Compound, Case, Theory, Intrinsic atomic orbital charge on Hg [e], Mean intrinsic atomic orbital charge per ethylenediamine ligand [e], Intrinsic atomic orbital charge on the most positive H [e]
[Hg(C₂H₈N₂)₂]²⁺ dissolved in water, "roughly tetrahedral, singlet, ligand bound by 4 amine N; ligand, in any protonation state: ethylenediamine", ωB97M-V/SMD//B3LYP-D4 with no outer waters, 1.36, 0.32, 0.343